Pd₈AsTe₂ (C2/m, no. 12); r²SCAN; formation energy per atom: -0.29 eV per atom
Mn(CO3)2 (P21/c); r²SCAN+U; formation energy per atom: -1.54 eV per atom
KTl3Br4 (Cmmm); r²SCAN+rVV10; formation energy per atom: -1.19 eV per atom
La₂MgIr₃As₄ (P4̄m2, no. 115); r²SCAN; formation energy per atom: -0.93 eV per atom
Rb₂TlCeSe₄ (P2/m, no. 10); r²SCAN+rVV10; formation energy per atom: -1.34 eV per atom
Ca₃MnNi₈ (R3m, no. 160); r²SCAN; formation energy per atom: -0.11 eV per atom
LiWP₂O₇ (P2₁, no. 4); r²SCAN+U; formation energy per atom: -2.36 eV per atom
Ca₂MnTcN₄ (Pmmn, no. 59); r²SCAN; formation energy per atom: -0.78 eV per atom
La₄PtS₇ (C2/m, no. 12); r²SCAN; formation energy per atom: -2.08 eV per atom
RbTl₂PuF₆ (P2₁/c, no. 14); r²SCAN; formation energy per atom: -2.96 eV per atom
Sr₃RhGe₃ (Cmcm, no. 63); r²SCAN; formation energy per atom: -0.63 eV per atom
RbLaTeSe (R3m, no. 160); r²SCAN+rVV10; formation energy per atom: -1.91 eV per atom
MnPd7 (Cmmm); r²SCAN; formation energy per atom: -0.19 eV per atom
CaLaAgTe₂Se (Cmcm, no. 63); r²SCAN+rVV10; formation energy per atom: -1.50 eV per atom
EuAs₂O₆ (P3̄1m, no. 162); r²SCAN; formation energy per atom: -1.90 eV per atom
SrBe2Si2O7 (Pmn21); r²SCAN; formation energy per atom: -3.13 eV per atom
SmOI (P4/nmm); r²SCAN+rVV10; formation energy per atom: -3.03 eV per atom
Ba₅Ag₂Zn (I4/mcm, no. 140); r²SCAN; formation energy per atom: -0.16 eV per atom
CaHf₂Pt₂ (I4/mmm, no. 139); r²SCAN; formation energy per atom: -0.95 eV per atom
Gd₂Zn₆Ge₃ (P6̄2m, no. 189); r²SCAN; formation energy per atom: -0.44 eV per atom
Ca₄AlTi₃Si₄O₁₉F (P1̄, no. 2); r²SCAN; formation energy per atom: -3.35 eV per atom
TlPu(CO₃)₂ (C2/c, no. 15); r²SCAN; formation energy per atom: -1.98 eV per atom
NaCr₂Se₄ (P2/m, no. 10); r²SCAN; formation energy per atom: -0.91 eV per atom
La₂RhTl₈ (P4/mmm, no. 123); r²SCAN; formation energy per atom: -0.35 eV per atom